Computed values

| formula | case | functional | remark | initial-state O 1s core-level shift (CLS) from the mean O binding energy in the defect-free film [eV] | initial-state oxygen 1s core-electron binding energy minus that of the same atom without the defect [eV] |
|---|---|---|---|---|---|
| amorphous In-Ga-Zn oxide (In:Ga:Zn = 2:3:1) | O atom (bonded to 1 In and 2 Ga; 2.81 Å from the defect) at an O vacancy holding one H (charge +1; as H on metal; the missing O was bonded to 1 In, 2 Ga and 1 Zn; nearest metals Ga at 2.0 Å, Zn at 2.1 Å, In at 2.3 Å, Ga at 2.4 Å and Ga at 3.4 Å) | r2SCAN | not checked against measurements; a learned potential made the glass; includes a lasting rearrangement of the glass; without the cell's charged background, about 0.2 eV higher per unit of positive charge; with the core hole its sign may differ | 0.20 | -0.03 |